Simulation summary

Task: estimate the r²SCAN result for a Mg-on-Al substitution (Mg(Al)) in B2 AlRu (Pm-3m, no. 221) (remark: not checked against measurements).
Answer: Ω_rel 2.9 Å3, slope of the defect formation energy versus biaxial strain in the (001) plane (tensile positive) -43 meV/% and formation energy change per unit tensile strain under [100] uniaxial stress -15 meV/%